DFT results

Q: What does r2SCAN give for Ni5SiSb (P4/mmm)?
A: The λ at the reflectance dip is 400 nm and the reflectance at the dip minimum is 38 %.

Task: estimate the r2SCAN result for Fe2ZnAl3 (P4/mmm).
Answer: Fe–Al nearest-neighbor distance 2.44 Å and Zn–Al nearest-neighbor distance 2.68 Å

Task: estimate the r2SCAN+U+rVV10 result for TlMo2O2Cl7 (Pmmn, no. 59).
Answer: Tl 6s electron count per atom (filled states) 2.0, band center ε_6s − E_VBM of occupied Tl states -2.95 eV, Tl 6p electron count per atom (filled states) 0.5, band center ε_6p − E_VBM of occupied Tl states -2.35 eV, Mo 4d electron count per atom (filled states) 3.8 and band center ε_4d − E_VBM of occupied Mo states -4.05 eV

Q: What does r2SCAN give for Li4Ca3Cr2N6 (C2/m, no. 12)?
A: The Li-site V_zz is 0.19 ×10²¹ V/m², the asymmetry parameter of the electric field gradient at Li is 0.67, the Li quadrupolar coupling constant C_Q (absolute value) is 0.179 MHz, the highest nuclear quadrupole resonance frequency of lithium is 0.096 MHz, the Cr-site V_zz is -2.78 ×10²¹ V/m² and the asymmetry parameter of the electric field gradient at Cr is 0.51.

Task: estimate the r2SCAN result for Hf3Ag2In3 (Immm, no. 71).
Answer: real part of the dielectric constant at a wavelength of 633 nm 3.0 and imaginary dielectric function ε_2(633 nm) 24

Q: What does r2SCAN give for ScAuIn (P-62c, no. 190)?
A: The resistivity–mean free path product along the worst axis is 93.9 ×10⁻¹⁶ Ω m².

Task: estimate the r2SCAN result for La2FeRuSi2 (P-4m2).
Answer: maximum integrated spin magnetization within an atomic sphere 1.15 μB

Task: estimate the r2SCAN result for Ba6Zn2Al (Immm, no. 71).
Answer: mean atomic volume 44.1 A^3/atom